Calculated properties

[RPBE//rev-vdW-DF2] cleavage of hydrogen from surface-bound SiH3I, with SiH2I and H both staying adsorbed, on Mo5Si3(110) terminated by silicon (remark: not checked against measurements): ΔE_r (each adsorbed species calculated separately) = -0.76 eV
[r²SCAN+rVV10 with HSE06 band edges + a hydrogenic model with r²SCAN's band mass] rock-salt PbSe (space group Fm-3m), I on Se's site (remark: spin-orbit coupling matters here, and is left out; this method missed its lab check): (+/0) level relative to the valence band maximum = 0.72 eV, (+/0) level's depth below the conduction band minimum = 0.00 eV
[rev-vdW-DF2] Mo(C6H6)2* → Mo(C6H6)* + C6H6* on silicon-terminated tetragonal MoSi2(112) with 3.6 preadsorbed N(CH3)2/nm², supercell area of 1.65 nm² (remark: this method missed its lab check on clean surfaces' barriers; the barrier may be too high, as the path starts above the reactants' lowest state; the clean surface's value is doubtful; only an estimate, as no saddle converged; it binds differently on the clean surface): coverage-induced shift of the transition-state energy from its clean-surface value, both relative to the gas phase = 0.49 eV
[rev-vdW-DF2] the reaction cod* → cyclo[CH2CH2CHCHCH2CHCHCH]* + H* on Ir(100), cod: 1,5-cyclooctadiene (remark: this method missed its lab check): activation energy (E_a) relative to the adsorbed reactant state = 0.35 eV, E_TS − E(gas-phase reactant) = -2.48 eV
[ωB97M-V/SMD//B3LYP-D4] fifth intermediate in the aqueous cleavage of the Si-N bond of Si(CH3)(NH2)2-NHSiH3 (a cluster model of SiCN) by two HF, 3 further explicit waters, etchant at 1 mol/L, its parts already together, associative path; at this point: adduct: Si-N Wiberg bond order (bond to the leaving group) = 0.37, IAO net charge q(Si) of the central atom = 1.74 e, IAO atomic charge on the departing N atom = -0.91 e
[rev-vdW-DF2] bond scission in adsorbed HCHO yielding HCO* + H* on the Si/Ti-terminated (131) plane of the C54 polymorph of TiSi2 (Miller indices for a < b < c) (remark: not checked against measurements): ΔE_r (each adsorbed species calculated separately) = 0.12 eV
[RPBE on rescaled r²SCAN geometries] additional N atom in a-Ru37Ta37N26, averaged over supercells, no ZPE correction (remark: not checked against measurements; a learned potential made the glass): solution energy E_sol at the lowest-energy site (per atom, referenced to N2 gas) = -0.72 eV
[rev-vdW-DF2] surface reaction IrF6(ads) → IrF5(ads) + F(ads) on Al/Ir-terminated IrAl(110) initially covered with CH3CH(CH2)CH3 at 2.9 per nm², supercell area of 1.02 nm² (remark: this method missed its lab check on clean surfaces' barriers; the clean surface's value is doubtful): coverage-induced shift of the transition-state energy from its clean-surface value, both relative to the gas phase = -0.98 eV
[HSE06 on r²SCAN geometries] MgZnO2 in space group Pmc2₁ doped to 1.3×10²¹ cm⁻³ with Nb on the Mg sublattice (6.25% of sites), ordered alloy phase, periodic dopants in the neutral charge state, undoped r2SCAN lattice vectors, spin-orbit effects omitted (remark: not checked against measurements): E_F − E_C = 1.119 eV
[DFT-r2SCAN] non-crystalline In–Ga–Zn oxide with [In]:[Ga]:[Zn] = 5:1:3, In atom (bonded to 5 O at 2.08 to 2.21 Å), defect-free, melt-quenched sample 6 (remark: such values missed their lab check, which had only other elements; a learned potential made the glass): QCC C_Q for In-115 = 291 MHz, electric-field-gradient (EFG) asymmetry η = 0.28
[DFT-HSE06] β-Si3N4 (space group P63/m), Pd_Si, charge -3, spin 1/2, about C1 symmetry, nucleus: N with 3 Si at 1.72 to 1.77 Å, 4.73 Å from the atom with the most spin: isotropic part of the nitrogen-14 hyperfine tensor = 3.98 MHz, axial part b of the ¹⁴N hyperfine interaction (A∥ = a_iso + 2b) = 0.54 MHz, ¹⁴N NQCC = -2.36 MHz, EFG asymmetry (V_xx − V_yy)/V_zz = 0.17, N↑ − N↓ in the atom's Voronoi cell = 0.011 electrons, s-projected spin magnetization within the atom's PAW sphere = 0.001 electrons
[DD-PBE0 on HSE06 geometries] bixbyite In2O3, (Ti_In–O_i) defect complex, charge +2, spin 1/2, on the In site with 6 O at a mean 2.19 Å, about C1 symmetry, nucleus: In with 6 O at 2.09 to 2.27 Å, 2.27 Å from the atom with the most spin: quadrupolar coupling constant C_Q of ¹¹⁵In = 252 MHz, N↑ − N↓ in the atom's Voronoi cell = -0.002 electrons
[r²SCAN+rVV10] bare Ru(0001), band of the wag of H bonded to Ru and Si (2 modes per cell) at the reacting site before the step SiH2Cl* → SiH2* + Cl* (earlier: SiH2Cl2 dissociates at its bond to Cl), 1.0 nm² cell (remark: not checked against measurements; two H had left the Si atom beforehand, which the equation doesn't show): infrared intensity per cell for polarization perpendicular to the surface = 0.0 km/mol
[DFT-PBEsol] B diffusion along the Σ17 (530)[001] symmetric tilt grain boundary in bcc Mo (remark: the same calculation in r2SCAN missed its lab check): diffusion barrier of interstitial B along [001] = 2.50 eV, diffusion barrier of interstitial B along [3-50] = 2.62 eV
[DFT-HSE06] ferroelectric LiTaO3 (space group R3c), Ba on Ta's site: distance between Ba and its nearest neighbor O in the -3 charge state = 2.35 Å, off-center distance of the Ba dopant, charge state -3 = 0.39 Å
[HSE06 on r²SCAN geometries] non-crystalline In–Ga–Zn oxide with [In]:[Ga]:[Zn] = 1:1:2, O atom (bonded to 1 In and 3 Zn; 2.62 Å from the defect) at an O vacancy with one H 2.1 Å away (charge -1; as H on metal; the missing O was bonded to 2 Ga and 1 Zn; the metals nearest to the vacant site are Ga at 1.4 Å, Ga at 1.4 Å, Zn at 2.1 Å, In at 3.1 Å and Zn at 3.1 Å) (remark: such values missed their lab check; a learned potential made the glass; metals trap two of the electrons, and in HSE06 such forms are almost never as stable as charge +1): ¹⁷O C_Q = 2.06 MHz